Computed values

At the RPBE//r2SCAN+rVV10 level, the etch step (*O)SiF3 + FNO(g) → *ONO + SiF4(g) (FNO breaking the last Si-O back bond; once the site has reacted with 1 HF) on (0001)-oriented α-quartz (SiO2) with 9.7 × 10¹⁴ geminal surface hydroxyls per cm² (periodic slab with a lateral area of 1.44 nm²) (remark: not checked against measurements; a better way to the gas may need less) shows a desorption energy of the gas-phase product of -0.12 eV.